- Ba3Zn2Sn2 in C2/m, Cs substituting for Ba (8-fold site), 1 in 12: r2SCAN+SOC (remark: doubtful: it includes the strain energy of another functional's geometry) substitution energy E_sub 1.42 eV
- W, Zr_W defect, 1/32 substitution: hybrid DFT (HSE06) (remark: doubtful) substitution energy E_sub 0.09 eV
- W2Ag2CuAl3 in P4mm, Zr_W defect (next to 4 Ag, 4 Al and 4 Cu), 1/8 substitution: GAM (remark: doubtful: it includes the strain energy of another functional's geometry) substitution energy E_sub -1.74 eV
- Ta2Mo2CN in P-3m1, B_C defect, 1/4 substitution: DFT (PBEsol) substitution energy E_sub 0.40 eV
- Ga4As3Bi in P-43m, Sb_Bi defect, 1/4 substitution: hybrid DFT (HSE06) (remark: doubtful: it includes the strain energy of another functional's geometry) substitution energy E_sub -0.64 eV
- Hf6O in C2/m, N_O defect, 1/4 substitution: r2SCAN+rVV10 (remark: doubtful: it includes the strain energy of another functional's geometry) substitution energy E_sub 1.79 eV
- K2SnZrSe4 in P2/m, In_Zr defect, 1/4 substitution: r2SCAN+rVV10 (remark: doubtful: it includes the strain energy of another functional's geometry) substitution energy E_sub 2.83 eV
- Ti in P6/mmm, Mn substituting for Ti (11-fold site), 1 in 36: r2SCAN+rVV10 substitution energy E_sub 0.53 eV